Computed values

| Crystal | Space group | Theory | Result |
|---|---|---|---|
| Sc2MgZr | P4/mmm | r2SCAN | formation energy per atom -0.03 eV atom⁻¹ |
| TaS4 (tantalum sulfide) | C2/c | r2SCAN+rVV10 | energy offset between the first and second valence bands 0.98 eV |
| VP4O12 | P21 | r2SCAN+U | incompressibility 30 GPa |
| Y3ScIr8 | R3m | r2SCAN | unscreened Drude plasma frequency ħω_p 2.62 eV; lowest plasmon energy 14.96 eV; plasmonic figure of merit −ε′/ε″ at 633 nm 0.12; solar absorptivity of the opaque material 33 %; luminous transmittance T_lum for a 10 nm thin film 11 %; hyperbolic bandwidth 0.00 eV |
| AgMoSbO6 | P-31c | r2SCAN | energy above hull (E_hull) 115 meV per atom; cohesive energy (E_coh) 4.56 eV atom⁻¹; ρ_calc 5.87 g/cc; SOC-corrected formation energy -1.438 eV atom⁻¹ |
| SrCd2ZnF8 | P-1 | r2SCAN shifted to the HSE06 gap | direct absorption edge (α = 1 μm⁻¹) 6.50 eV; calculated onset–gap separation (E_onset − E_gap) 0.69 eV; direct absorption edge (α = 10 μm⁻¹) 7.03 eV; coefficient of direct absorption for 589 nm light 0.00 per μm; ideal solar conversion efficiency of a 0.5 micron thick PV cell without phonon-assisted absorption 0.0 % |
| Fe5B2 | Cmmm | r2SCAN | second-order elastic constant C44 132 GPa; second-order elastic constant C55 161 GPa; second-order elastic constant C66 126 GPa |
| FeInZrSe3 | Cmcm | r2SCAN | mean Bader effective charge QB of Fe 0.67 e; mean Bader effective charge QB of In 0.71 e; mean Bader effective charge QB of Zr 1.85 e; mean Bader effective charge QB of Se -1.08 e |
| ordered Hf0.5Zr0.5Si2 | Amm2 | r2SCAN | mean Bader effective charge QB of Hf 1.45 e; mean Bader effective charge QB of Zr 1.42 e; mean Bader effective charge QB of Si -0.72 e |
| C9H13F6N2O2PRu | P1 | r2SCAN+rVV10 | average atomic basin volume of nitrogen from Bader analysis 11.9 Å³; average atomic basin volume of hydrogen from Bader analysis 5.1 Å³; average atomic basin volume of ruthenium from Bader analysis 14.3 Å³; average atomic basin volume of carbon from Bader analysis 9.1 Å³; average atomic basin volume of phosphorus from Bader analysis 2.1 Å³; average atomic basin volume of oxygen from Bader analysis 16.4 Å³ |
| Pd12Cu6Se (palladium copper selenide) | R-3 | r2SCAN | average atomic basin volume of palladium from Bader analysis 15.2 Å³; average atomic basin volume of copper from Bader analysis 11.4 Å³; average atomic basin volume of selenium from Bader analysis 16.0 Å³ |
| Chevrel phase LiMo6Se8 | R-3 | r2SCAN | DOS(EF) 0.64 per eV per atom |